Simulation summary

We ran r2SCAN on Zn in fcc Ir (at the Σ5 (001) twist GB) (1.35 solute atoms per nm²) (remark: this method missed its lab check) and found that its segregation energy from its most stable site in bulk Ir (negative if bound) (most stable site) is -0.33 eV.